Calculated properties

formula & space group & case & theory & remark & result \\
\hline
CaF2 & Fm-3m, no. 225 & O_{F}-Na_{Ca} complex, net charge +2 e & DFT (r2SCAN) & HSE06 may give another structure & Bader charge of F (mean over 2 atoms 2.0 Å from the defect's centre) -0.49 e; Bader charge of F (one atom 2.2 Å from the defect's centre) -0.19 e; Bader charge of F (one atom 2.4 Å from the defect's centre) -0.85 e; Bader charge of F (mean over 2 atoms 3.0 Å from the defect's centre) -0.85 e; Bader charge of Ca (mean over 2 atoms 3.3 Å from the defect's centre) 1.68 e; Bader charge of F (mean over 2 atoms 3.4 Å from the defect's centre) -0.84 e \\
the aqueous half-reaction [TiOF2(OH)2]²⁻ + H2O + H⁺ + e⁻ ⇌ [TiF2(OH)3(H2O)]²⁻ & - & - & ωB97M-V/SMD//B3LYP-D4 with 12 explicit outer waters & the method's mean absolute error on like measurements is 0.19 V & standard reduction potential vs SHE -0.44 V \\
amorphous GaZnO_x (Ga/Zn = 2/1) & - & O atom (neighbours Ga at 1.85 Å (which has 5 O), Ga at 1.86 Å (5 O), Zn at 1.87 Å (4 O)), pristine structure from quench run 2, 1 eV line broadening, absolute energy scale set by the measured peak of ZnO & r²SCAN with half a core hole & such values missed their lab check; a learned potential made the glass & onset of the O K-edge absorption (where the cross-section reaches 0.25 Mb) 532.73 eV; centroid of the O K-edge absorption (over 528 to 548 eV) 539.55 eV; peak energy of the O K-edge absorption (1st of 3 peaks) 535.6 eV; peak energy of the O K-edge absorption (2nd of 3 peaks) 542.6 eV; peak energy of the O K-edge absorption (3rd of 3 peaks) 546.7 eV \\
aqueous cleavage of the Ge-F bond of Ge(OH)3-F by F⁻ & - & explicit solvation by 3 further H2O, 1 mol dm⁻³ etchant, by an associative mechanism & r²SCAN-D4/SMD//B3LYP-D4 & this method missed its lab check & Gibbs energy of the reactant complex relative to the separated reactants (25 °C) -3.1 kJ/mol; Gibbs energy of the first transition state relative to the separated reactants (Ge-F forms, 25 °C) 10.6 kJ/mol; Gibbs energy of the intermediate relative to the separated reactants (adduct, 25 °C) -25.1 kJ/mol; Gibbs energy of the second transition state relative to the separated reactants (Ge-F breaks, 25 °C) 5.9 kJ/mol; Gibbs energy of the product complex relative to the separated reactants (25 °C) -2.1 kJ/mol \\
substrate-free HfO2 film 8 cation layers thick, cut parallel to the (110) plane of the tetragonal P42/nmc crystal & - & planes indexed using lattice constants 3.6, 3.6, 5.2 Å, after adsorption of 2 H2O on each face of the 26 Å² cell & r²SCAN+rVV10 & this method missed its lab check; the bare film is only metastable; it may have no barrier to the lower form; only metastable & energy change from the bare film (per H2O taken up, negative if favorable) -1.947 eV \\
MoO2Cl2* dissociation into MoO2Cl* and Cl* on Si-terminated Mo3Si(110) with 5.9 preadsorbed I atoms per nm² & - & in-plane cell area 1.35 nm² & r²SCAN+rVV10//rev-vdW-DF2 & the same calculation in rev-vdW-DF2 missed its lab check on clean surfaces' barriers; the barrier may be far too high, as the path may not begin at the reactant's lowest pose; the layer rearranges into a higher form than its reference, and a lower one may exist & activation barrier from the adsorbed reactant 1.07 eV; energy of the transition state relative to the gas-phase reactant 0.29 eV \\
TiSi & Pnma, no. 62 & Cd_{Ti} & optB86b-vdW on r²SCAN geometries & not checked against measurements & solution energy (against bulk Cd and bulk Ti) 3.77 eV \\
O-covered RuAl(110) at a coverage of 12.0 O atoms/nm², starting from the clean surface & - & surface area of 1.00 nm² per cell & r²SCAN+rVV10 & a rebuilt layer, which a real surface needn't reach; from a provisional projection; r2SCAN+rVV10's magnetism here may be an artefact & mean ICOHP of the intact back bonds to Ru after the modification (surface Al bonded to 1 O of the added atoms) -1.82 eV \\
MgO & Fm-3m, no. 225 & v_{O}-Sc_{Mg} complex, ground-state structure at each charge state q & hybrid DFT (HSE06) & the supercell may bias an open shell's anisotropy; not checked against measurements & slope of the formation energy with tensile biaxial strain in the (001) plane (charge 0, minimum over orientations) -133 meV/%; slope of the formation energy with tensile biaxial strain in the (001) plane (charge 0, maximum over orientations) -68 meV/%; slope of the formation energy with tensile strain under uniaxial stress along [110] (charge 0, minimum over orientations) -64 meV/%; slope of the formation energy with tensile strain under uniaxial stress along [110] (charge 0, maximum over orientations) -32 meV/% \\
α-cristobalite SiO2(101) with 4.9 single silanols per nm² & - & band of the symmetric C-H stretch of CH3 bonded to C (mixed with the antisymmetric C-H stretch of CH2 bonded to C and N; 3 modes per cell) at the reacting site after the step O-H* + Hf(NEtMe)4 → O-Hf(NEtMe)3* + HNEtMe, 1.6 nm² cell & rev-vdW-DF2 & such values missed their lab check in r2SCAN+rVV10; the product may have lower forms & harmonic wavenumber (intensity-weighted mean) 2936 cm-1 \\
reaction Ti(N(CH3)2)2Cl2* → Ti(N(CH3)2)Cl2* + N(CH3)2* on Al-terminated Al3Ti(110) precovered with 7.1 CH3 per nm² & - & in-plane cell area 1.4 nm² & harmonic transition-state theory on RPBE//rev-vdW-DF2 & an adsorbed state may be short-lived; the layer has a lower arrangement that the search missed; the layer rearranges into a higher form than its reference, and a lower one may exist; the search may have missed a lower arrangement of the layer; the layer is metastable; only an estimate, as no saddle converged; may be too fast, as any rise to the separated fragments isn't counted; the reactant is unbound in this method, so this means little & log10 of the forward rate constant in s⁻¹ (200 °C) -48.1; log10 of the forward rate constant in s⁻¹ (300 °C) -38.1; log10 of the forward rate constant in s⁻¹ (400 °C) -31.0 \\
gaseous BH3(PMe3) & - & name: trihydrido(trimethylphosphine)boron & binary-encounter-Bethe (BEB) theory on Hartree-Fock orbitals with an ωB97M-V threshold & this method missed its lab check & peak total electron-impact ionization cross section 15.0 Å² \\
ScAl & Pm-3m & W migration by the vacancy mechanism, on Al's site, paired with a vacancy of Al & DFT (r2SCAN) & not checked against measurements & solute-vacancy binding energy (positive if they attract) -0.16 eV \\
wet-etch step in which HF in water breaks the Ga-N bond of the GaN cluster model GaCl2(H2O)-NHGa(OH)2(H2O) & - & 3 additional explicit waters, etchant concentration 1 mol/L, via initial coordination of the entering group to the metal & PBE0-D3(BJ)/SMD//B3LYP-D4 & this method missed its lab check; the change with temperature is unreliable; the metal has fewer neighbors than in many solids, so may react far more easily than its film; the metal may hold too few waters; ωB97M-V's barriers on metals are below measured ones; forms with a further bridge, which can be much lower, were left out & log10 of the Eyring rate per bond in s⁻¹ (80 °C, 1 mol/L of etchant) 3.2 \\
Ga3AlP4 & P-43m & Pb on Al's site, an ordered alloy & hybrid DFT (HSE06) & spin-orbit coupling matters here, and is left out; this method missed its lab check & transition level above valence band (+1/0) 1.79 eV; transition level below conduction band (+1/0) 0.49 eV \\
amorphous InZnO_x (In/Zn = 1/1) & - & O atom (bonded to 1 In and 3 Zn; 2.94 Å from the defect) at interstitial H (charge -1; as H on metal; nearest metals Zn at 1.7 Å, In at 1.9 Å, Zn at 2.9 Å, Zn at 3.3 Å and Zn at 3.4 Å) & DFT (r2SCAN) & not checked against measurements; a learned potential made the glass; usually not the lowest form at this charge; includes a lasting rearrangement of the glass; without the cell's charged background, about 0.2 eV higher per unit of positive charge; with the core hole its sign may differ & initial-state O 1s binding-energy shift (relative to its element's mean in the defect-free film) -0.19 eV; initial-state O 1s binding-energy shift (relative to the same atom without the defect) 0.17 eV \\
reaction MoH2(EtCp)2* → MoH(EtCp)2* + H* on Mo(110) precovered with 9.1 H per nm² & - & in-plane cell area 1.75 nm² & harmonic transition-state theory on RPBE//rev-vdW-DF2 & an adsorbate's ring lies on the surface, and has nearly left its metal; may be too fast, as any rise to the separated fragments isn't counted & log10 of the forward rate constant in s⁻¹ (200 °C) 10.2; log10 of the forward rate constant in s⁻¹ (300 °C) 10.7; log10 of the forward rate constant in s⁻¹ (400 °C) 11.0 \\
gaseous As(SMe)3 & - & name: tris(methanethiolato)arsine & ωB97M-V//ωB97X-D3(BJ) & - & S 3p share of the orbital emptied by vertical ionization 68 %; As 4p share of the orbital emptied by vertical ionization 18 %; As 4s share of the orbital emptied by vertical ionization 7 %; root-mean-square radius of the orbital emptied by vertical ionization 2.3 Å \\
CoCp2 adsorbed on bare rutile TiO2(110) & - & molecularly adsorbed at 0.87 per nm² & r²SCAN+rVV10 & the gap nearly closes, so it's sensitive to the cell and method & deformation energy of the surface 0.21 eV; deformation energy of the adsorbate 0.18 eV; interaction energy of the deformed adsorbate and surface -1.79 eV; nonlocal dispersion term of the adsorption energy -0.52 eV \\
the reaction SiH2OC(CH3)(CHC(CH3)(O))* → SiHOC(CH3)(CHC(CH3)(O))* + H* on Co(0001) & - & - & rev-vdW-DF2 & the barrier may be far too high, as the path may not begin at the reactant's lowest pose & net Bader charge on the adsorbate in the transition state -0.61 e \\
(0001) surface of β-Si3N4 terminated by NH2 (6.0 nm⁻²) and NH (6.0 nm⁻²) & - & etch step (*N)2TiF2 + HF(g) → (*N)TiF3 + *NH (HF breaking the Ti-N back bond; once the site has reacted with 1 HF; Ti in place of the reacting Si atom; the site also has a dative bond to *NH2), simulation cell of 1.50 nm² & RPBE//r²SCAN+rVV10 & not checked against measurements & adsorption energy before reaction (negative if bound) -0.56 eV \\
diamond-cubic Ge & - & Mn_{i}, at the measured lattice, charge +1, spin 2, about C3v symmetry, nucleus: Ge with 4 Ge at 2.45 Å, 4.91 Å from the atom with the most spin & PBEsol on HSE06 geometries & - & net spin on the atom (in its Voronoi cell) 0.003 electrons \\
bare GaAs(110) surface & - & surface As atom (bonded to 3 Ga and As; 0.2 Å below the adsorbate-free surface's top heavy atom) beside reacted N2O (split into N2 (with no bond to the surface) and O (on Ga)), adsorption density 0.74 nm⁻² & r²SCAN on r²SCAN+rVV10 geometries & other products may be lower & Bader charge of As (ground state) -0.56 e; Bader charge of As (with the core hole, counting its charge) -0.66 e \\
substrate-free ZrO2 film 6 cation layers thick, cut parallel to the (001) plane of the monoclinic P21/c crystal & - & 2×1 lateral cell (54 Å²), no adsorbates, 1 substitutional Y at Zr sites and 1 H_i, dopants in cation layer 1 from the surface & r²SCAN on r²SCAN+rVV10 geometries & not checked against measurements & solution energy (taking up bixbyite Y2O3 and H2O and giving off monoclinic ZrO2) -1.392 eV per Y; change on doping in the vacuum-level step (face near the dopants minus far face) -1.22 eV \\
O interstitial defect in the vicinity of the orthorhombic Hf0.5Zr0.5O2(100)/a-SiO2 interface & - & 0.4 Å into the orthorhombic Hf0.5Zr0.5O2 from interface 2, bonded to 1 Hf + 1 Si + 1 Zr at charge +2, bonded to 1 Hf + 1 Si + 1 Zr at charge -2, Fermi level at the VBM of orthorhombic Hf0.5Zr0.5O2, against O2 molecules & HISS & one site in one model; the defect moves or rebonds away from this site; not checked against measurements & formation energy (charge +1) -1.52 eV; formation energy (charge 0) 0.51 eV; formation energy (charge -1) 4.56 eV; formation energy (charge -2) 6.54 eV \\
Ru & P63/mmc & Mo-N pair (Mo on Ru's site and interstitial N), 96-site supercell & DFT (r2SCAN) & not checked against measurements & binding energy (of the most stable configuration found, positive if they attract) 0.423 eV \\
wurtzite AlN & P6_3mc, no. 186 & Ce_{Al}, neutral charge state, 1 unpaired electron, defect concentration 1 × 10²⁰ cm⁻³, T = 300 K, RTA & PBEsol (partly with r²SCAN force constants) + T-matrix and Boltzmann transport & the same calculation in r2SCAN missed its lab check; leaves out scattering by the defect's spin or reorientation; sensitive to a small gap between the defect's levels & phonon frequency (below which 50% of the heat is carried) 6.6 THz; phonon mean free path (below which 50% of the heat is carried) 46 nm \\
the third intermediate in the aqueous cleavage of the Zr-N bond of Zr(OH)3-NHZr(OH)3 (a cluster model of the oxidised surface of a nitride of Zr) by H2O2 (keeping its O-O bond) & - & 3 further explicit waters, etchant at 1 mol/L, a path on which the metal first binds the new group; at this point: with the bond whole and a new group other than water on the metal & ωB97M-V/SMD//B3LYP-D4 & - & Zr-N Wiberg bond order (bond to the leaving group) 0.47 \\
monoclinic ZrO2 & P2_1/c, no. 14 & O_{i}-Ti_{Zr} complex, charge +1, C1 symmetry, local vibrational mode: the only one, mainly a stretch of O-O & DFT (r2SCAN) & its lab check passed, but had no case like this & isotope shift of the harmonic wavenumber (¹⁸O in place of ¹⁶O at the defect's O) -25.8 cm-1; isotope shift of the harmonic wavenumber (¹⁸O in place of ¹⁶O at an O 1.38 Å from the defect's O) -28.6 cm-1 \\
the aqueous cleavage of the P-O bond of PO(OH)2-OPO(OH)2 (a cluster model of phosphosilicate glass) by H3PO4 & - & 3 further explicit waters, etchant at 1 mol/L, a second alternative to the lowest path found, dissociative path & ωB97M-V/SMD//B3LYP-D4 & this method missed its lab check; rough, as a constrained structure stands in for a saddle & Gibbs energy barrier at 25 °C (largest rise from the reactants or any minimum reached first) 122.7 kJ/mol \\
otherwise clean (110)-oriented InP surface & - & reaction Cl* + H* → HCl(g) (recombinative desorption) at two top atoms that face each other across a trough (In-Cl and P-H), A = 1.47 nm² per surface cell & transition-state theory on r²SCAN+rVV10 & this method missed its lab check on barriers; the products lie above the transition state; the saddle may be that of another motion & log10 of the rate constant of crossing the barrier in s⁻¹ (400 °C) 6.2; log10 of the rate constant of crossing the barrier in s⁻¹ (550 °C) 7.6; log10 of the rate constant of crossing the barrier in s⁻¹ (700 °C) 8.6 \\
amorphous In-Ga-Zn oxide (In:Ga:Zn = 2:3:1) & - & Zn atom (bonded to 5 O; 2.48 Å from the defect) at interstitial H (charge +1; as a hydroxyl; nearest metals Zn at 2.5 Å, In at 2.7 Å, Zn at 2.7 Å, In at 2.8 Å and Ga at 3.1 Å) & HSE06 on r²SCAN geometries & such values missed their lab check; a learned potential made the glass; includes a lasting rearrangement of the glass & quadrupole coupling C_Q of ⁶⁷Zn 12.2 MHz \\